Simulation summary

| Compound | Space group | System | Theory | Remark | Result |
|---|---|---|---|---|---|
| ordered Hf0.5Zr0.5O2 | Cmmm | Pd interstitial | G₀W₀@r2SCAN + r2SCAN relaxation energies | a lower state may be missing; less sure for a partly filled d or f shell; the host's gap may be too narrow; not converged with the cell's size; not checked against measurements | (3+/2+) CTL above the VBM 1.76 eV; (0/2−) CTL above the VBM 4.78 eV |
| 4H-SiC | - | Si-site Sc neighboring interstitial C, quasi-cubic Si site, spin moment 0 μB in charge state +1 and 1 μB in charge state 0 | DFT-r2SCAN | this method missed its lab check | (+/0) CTL above the VBM 1.22 eV; donor ionization energy (+/0) 1.39 eV |
| orthorhombic Sb2Se3 | - | Pt interstitial | r2SCAN+rVV10 with HSE06 band edges | a lower state may be missing; spin-orbit coupling matters here, and is left out; less sure for a partly filled d or f shell | (4+/2+) CTL above the VBM 0.56 eV; (4+/2+) CTL below the CBM 0.85 eV; (2+/0) CTL above the VBM 0.57 eV; (2+/0) CTL below the CBM 0.84 eV; (0/2−) CTL above the VBM 0.86 eV; (0/2−) CTL below the CBM 0.55 eV |
| Si2CN4 | Aea2 | C-site Cu | DD-RSH-CAM | less sure for a partly filled d or f shell; this method missed its lab check | (−/2−) CTL above the VBM 4.40 eV; (−/2−) CTL below the CBM 3.06 eV |
| wurtzite AlN | P63mc | Sb on N's site, net spin 3 μB at charge +3 and 2 μB at charge +2 | DFT-HSE06 | the spin is unsure | (3+/2+) CTL above the VBM 0.87 eV; (3+/2+) CTL below the CBM 4.73 eV |
| zinc-blende InP | F-43m | Pd on In's site, net spin 3 μB at charge 0 and 2 μB at charge -1 | DD-r2SCAN | the spin is unsure | acceptor ionization energy (0/−) 0.74 eV; (0/−) CTL below the CBM 0.74 eV |
| monoclinic HfO2 | P21/c | Mg on Hf's site next to interstitial H, net spin 0 μB at charge +1 and 1 μB at charge 0 | DD-r2SCAN | one charge is never the lowest (negative U) | (+/0) CTL above the VBM 1.65 eV; donor ionization energy (+/0) 4.93 eV |
| diamond cubic Si | Fd-3m | Pt on Si's site next to Zn on Si's site, in its lowest form at each charge | DD-r2SCAN | - | acceptor ionization energy (0/−) 0.91 eV; rate of change with pressure of E_T − E_V for the (0/-1) level 12 meV/GPa; pressure coefficient of the energy separation from the (0/-1) level up to the CBM -29 meV/GPa |